DFT results

Q: What does RPBE//rev-vdW-DF2 give for the reaction Si3H8* → SiH3SiH2* + SiH3* on Si-terminated CoSi2(111) precovered with 2.7 Me-amd per nm² (1.49 nm² cell, Me-amd: N,N'-dimethylacetamidinate) (remark: not checked against measurements; the layer rearranges into a higher form than its reference, and a lower one may exist; the layer has a lower arrangement that the search missed)?
A: The energy of reaction with all species adsorbed separately is -0.35 eV.

Q: What does r2SCAN+rVV10//rev-vdW-DF2 give for Al(CH3)2Cl(a) → Al(CH3)Cl(a) + CH3(a) on the rhodium (100) surface (remark: this method puts whole depositions too far uphill)?
A: The energy of reaction with all species adsorbed separately is -0.35 eV.

Q: What does rev-vdW-DF2 give for the decomposition of surface-bound CO2 to surface-bound CO and O on Ir(211) already carrying 9.1 O adatoms per nm² (1.09 nm² surface supercell) (remark: not checked against measurements; the layer rearranges into a higher form than its reference, and a lower one may exist; the layer has a lower arrangement that the search missed; the search may have missed a lower arrangement of the layer)?
A: The energy of reaction with all species adsorbed separately is 0.40 eV.

Task: estimate the rev-vdW-DF2//r2SCAN+rVV10 result for the reaction CH3* + H* → CH4(g) (recombinative desorption) at two top atoms that face each other across a trough (Al-CH3 and Sb-H) on otherwise unpassivated AlSb(110) surface (surface cell area 1.61 nm²) (remark: not checked against measurements).
Answer: reaction energy ΔEr to the isolated products -0.55 eV, reaction energy ΔE before by-product desorption, products adsorbed -0.70 eV and E_des of the gaseous product 0.15 eV

Task: estimate the rev-vdW-DF2 result for the reaction AlH2(EtCp)* → AlH2* + (EtCp)* on Al-terminated NiAl(100) (remark: this method puts whole depositions too far uphill; an adsorbate's ring lies on the surface, and has nearly left its metal).
Answer: energy of reaction with all species adsorbed separately -0.55 eV

Q: What does ωB97M-V//r2SCAN+rVV10 give for the reaction O-H* + O-ZnCl* → (O)2Zn* + HCl (later ligand exchange; following O-H* + ZnCl2 → O-ZnCl* + HCl; the grafted Zn is bonded to one O and one OH of the surface) on amorphous SiO2 with 4.1×10¹⁴ OH/cm² (surface cell area 1.45 nm²) (remark: not checked against measurements; one patch of a glass that a learned potential made)?
A: The reaction energy to the separated products at the best site found is 1.75 eV.

Task: estimate the RPBE//rev-vdW-DF2 result for the reaction Hf(CH3NCH2)(N(CH3)2)2(Cp)* → Hf(N(CH3)2)2(Cp)* + CH3NCH2* on Hf/N-terminated HfN(100) (remark: this method puts whole depositions too far uphill).
Answer: energy of reaction with all species adsorbed separately -0.28 eV

Q: What does optB88-vdW//rev-vdW-DF2 give for SiFI(a) → SiI(a) + F(a) on Ti5Si3(0001)-Si/Ti (remark: not checked against measurements; the program warned about an electronic state)?
A: The energy of reaction with all species adsorbed separately is -0.73 eV.

Task: estimate the r2SCAN+rVV10 result for the ligand transfer F* + AlCl(CH3)2 → Cl* + AlF(CH3)2, which hands Cl to a top Zr atom (originally bonded to 5 F and 3 O; already with 2 Cl in place of as many F) on fluorinated monoclinic ZrO2(-111), with 18.0 F per nm² (1.33 nm² cell) (remark: not checked against measurements; the ligand ends on another atom; the starting surface has a lower form; the surface is metastable, as it has a lower form).
Answer: energy of the separated products relative to the most strongly bound state found 1.98 eV

Task: estimate the optB88-vdW//rev-vdW-DF2 result for CH3C(O)2CHC(CH3)O* → acac* + O* on the Pt(111) surface (acac: acetylacetonate) (remark: not checked against measurements).
Answer: energy of reaction with all species adsorbed separately -0.21 eV

Task: estimate the rev-vdW-DF2 result for *BBr3 → *BBr2 + *Br over Mo(111) (remark: not checked against measurements).
Answer: energy of reaction with all species adsorbed separately -0.75 eV

Task: estimate the optB88-vdW//rev-vdW-DF2 result for the reaction Ru(acac)2(CO)2* → Ru(CH3C(O)CHC(CH2)O)(acac)(CO)2* + H* on Al/Ru-terminated RuAl(110) (acac: acetylacetonate) (remark: this method puts whole depositions too far uphill).
Answer: energy of reaction with all species adsorbed separately -1.04 eV

Task: estimate the r2SCAN+rVV10 result for the reaction As-Se + H2 → As-H + H-Se of one molecule with one As-Se bond in As2Se3 glass (attack at the As of one AsSe3 unit, 2.52 Å bond picked for low final-state energy, leaving Se shared by 2 As with a bridging angle of 87°) (remark: this method missed its lab check on reaction energies; a learned potential made the glass).
Answer: reaction energy ΔE referenced to the isolated molecule and the bare glass, negative if favorable 0.13 eV

Q: What does optB88-vdW//rev-vdW-DF2 give for the surface reaction AlHI* → AlI* + H* over θ-CuAl2(101) (Al/Cu termination) (remark: this method puts whole depositions too far uphill)?
A: The energy of reaction with all species adsorbed separately is -0.12 eV.

Q: What does rev-vdW-DF2 give for the reaction HiPr-amd* → iPr-amd* + H* on Al/Cu-terminated η2-CuAl(001) (axes b < c < a) (HiPr-amd: N,N'-diisopropylacetamidine, iPr-amd: N,N'-diisopropylacetamidinate) (remark: not checked against measurements)?
A: The energy of reaction with all species adsorbed separately is -0.42 eV.

Task: estimate the RPBE//rev-vdW-DF2 result for the surface reaction Si(CH3)2(N(C(CH3)(NCH3))(CH3))(a) → Si(CH3)(N(C(CH3)(NCH3))(CH3))(a) + CH3(a) on Co(0001) (remark: not checked against measurements).
Answer: energy of reaction with all species adsorbed separately 0.09 eV

Q: What does r2SCAN+rVV10//rev-vdW-DF2 give for Ta(NH)I3_ad + H_ad → Ta(NH)I2_ad + HI_ad on TaN(10-11) (ε phase, N-terminated) (remark: this method puts whole depositions too far uphill; a pose with a barely broken bond is lower)?
A: The energy of reaction with all species adsorbed separately is 0.60 eV.

Task: estimate the rev-vdW-DF2//r2SCAN+rVV10 result for the reaction Ga(C2H5)3(g) + NH2* → NH(Ga(C2H5)2)* + C2H6(g) (exchange with a surface group; the two bonds swap partners) at a surface In atom on otherwise clean InN(10-10) (a neighbouring N bears H, 1.61 nm² cell) (remark: not checked against measurements; other bonds change too; the surface rearranged as it relaxed).
Answer: reaction energy after desorption of the gaseous product, relative to the separated reactants 0.08 eV, energy change from separated reactants to products still adsorbed on the surface -0.25 eV and E_des of the gaseous product 0.33 eV

Q: What does r2SCAN on r2SCAN+rVV10 geometries give for the reaction Zn-O + NH3 → Zn-NH2 + H-O of one molecule with one Zn-O bond in ZnSnO3 glass (one representative site: d(Zn–O) = 1.91 Å, attacked Zn neighbors 4 O, leaving O neighbors 2 Zn + 1 Sn, ∠Zn–O–X = 103°, 117° from this bond) (remark: the same calculation in r2SCAN+rVV10 missed its lab check on reaction energies; a learned potential made the glass; other bonds change too; the search is unsure in glasses with a metal; includes a lasting rearrangement of the glass)?
A: The reaction energy ΔE referenced to the isolated molecule and the bare glass, negative if favorable is 1.34 eV.

Q: What does rev-vdW-DF2 give for CH3CH2CH2CH* → CH3CH2CH2C* + H* on the Si/Ti-terminated C54-TiSi2(131) surface (lattice parameters a < b < c) (remark: not checked against measurements)?
A: The energy of reaction with all species adsorbed separately is 0.19 eV.

Q: What does rev-vdW-DF2 give for the decomposition of WO2Cl2* to WO2Cl* + Cl* over silicon-terminated tetragonal WSi2(112) with preadsorbed oxygen (12.9 atoms/nm²) (1.24 nm² surface supercell) (remark: this method puts whole depositions too far uphill; the surface itself rearranges; an adsorbed state may be short-lived; it may split as it lands; the layer rearranges into a higher form than its reference, and a lower one may exist; may include a further rebuilding of the surface)?
A: The energy of reaction with all species adsorbed separately is -1.10 eV.

Task: estimate the rev-vdW-DF2 on r2SCAN+rVV10 geometries result for the reaction Al-O + HCl → Al-Cl + H-O of one molecule with one Al-O bond in Zr2Al2O7 glass (at one 1.74 Å bond of the attacked AlO4 unit, selected for low transition-state energy, the leaving O bound to 2 Al and 1 Zr at 115° and 129° from the bond) (remark: the same calculation in r2SCAN+rVV10 missed its lab check on reaction energies; a learned potential made the glass; other bonds change too; the search is unsure in glasses with a metal; the molecule splits at another bond first; the attacked bond doesn't fully break).
Answer: reaction energy ΔE referenced to the isolated molecule and the bare glass, negative if favorable 0.18 eV

Q: What does rev-vdW-DF2//r2SCAN+rVV10 give for the reaction OMe* + H* → MeOH (ligand's removal by adsorbed hydrogen; following MeOH → OMe* + H*) on bare Al(111) (1.10 nm² cell) (remark: not checked against measurements)?
A: The reaction energy ΔEr to the isolated products is 1.00 eV, the reaction energy ΔE before by-product desorption, products adsorbed is 0.49 eV and the E_des of the gaseous product is 0.51 eV.

Q: What does RPBE//rev-vdW-DF2 give for the reaction Al(CH3)3* + ZrF4* → Al(CH3)3F* + ZrF3* on Al-terminated D023-ZrAl3(110) (remark: this method puts whole depositions too far uphill)?
A: The energy of reaction with all species adsorbed separately is 0.64 eV.

Q: What does r2SCAN+rVV10 give for the reaction S-S + CH3OH → S-OCH3 + H-S of one molecule with one S-S bond in GeS2 glass (averaged over 3 representative bonds) (remark: this method missed its lab check on reaction energies; a learned potential made the glass)?
A: The reaction energy ΔE referenced to the isolated molecule and the bare glass, negative if favorable is 0.71 eV.

Q: What does rev-vdW-DF2 give for H elimination from cyclo[C(CH)CHCHCHCH]* to cyclo[C(C)CHCHCHCH]* + H* on HfSi(210) with Si termination (axes b < c < a) (remark: not checked against measurements)?
A: The energy of reaction with all species adsorbed separately is 0.24 eV.

Task: estimate the RPBE//rev-vdW-DF2 result for hydrogen transfer from adsorbed BHN(C(CH3)(NCH3))(CH3) to the Ru(10-11) surface leaving adsorbed BN(C(CH3)(NCH3))(CH3) (remark: not checked against measurements).
Answer: energy of reaction with all species adsorbed separately -0.98 eV

Task: estimate the r2SCAN+rVV10//rev-vdW-DF2 result for cleavage of SiHI2* into SiHI* and I* on CsCl-structured RuSi(110) with Ru/Si termination and 14.4 preadsorbed Si per nm² (0.97 nm² surface supercell) (remark: not checked against measurements; the surface itself rearranges).
Answer: energy of reaction with all species adsorbed separately -0.30 eV

Task: estimate the optB88-vdW//rev-vdW-DF2 result for the surface step SiH2N(CH3)2* → N(CH3)2* + SiH2* on molybdenum/silicon-terminated tetragonal MoSi2(110) (remark: not checked against measurements).
Answer: energy of reaction with all species adsorbed separately 0.10 eV

Q: What does r2SCAN+rVV10 give for the reaction Cl* + H* → HCl(g) (recombinative desorption) at two bonded surface atoms (Al-Cl and N-H) on otherwise uncovered AlN(11-20) (1.07 nm² surface cell) (remark: not checked against measurements)?
A: The reaction energy ΔE with the products at infinite separation is 2.67 eV.

Q: What does r2SCAN+rVV10 give for the reaction Al-N + H2 → Al-H + H-N of one molecule with one Al-N bond in amorphous Al3O3N (mean over 3 typical bonds) (remark: this method missed its lab check on reaction energies; a learned potential made the glass; the search is unsure in glasses with a metal; at some sites the attacked bond doesn't fully break)?
A: The reaction energy ΔE referenced to the isolated molecule and the bare glass, negative if favorable is 1.89 eV.

Task: estimate the r2SCAN+rVV10 result for the etch step (*Si)SiCl3 → *SiCl + SiCl2(g) (SiCl2 leaving; once the site has reacted with 2 Cl2) on chlorine-passivated Si0.5Ge0.5(100)-2×1 surface with a single Cl bonded to every dimer atom (at the Si coordinated before reaction to three Cl (2.05, 2.05, 2.06 Å) and one Si (2.46 Å), the 2.06 Å and 2.46 Å bonds breaking, 1.22 nm² cell) (remark: this method missed its lab check on desorption; includes the strain of a crowded layer; may include the relief of strain in an etched pit; one random arrangement of the alloy).
Answer: energy of reaction to form the isolated products 1.07 eV and desorption energy of the gas-phase product 0.36 eV